Calculated properties

According to r²SCAN, BiSb3O2Se4 (Cm) (remark: doubtful: the cell and its end members may not have kept one structure) has an energy of mixing from Bi2OSe2 and Sb2OSe2 in the Cmc21 structure of 12.78 meV/atom.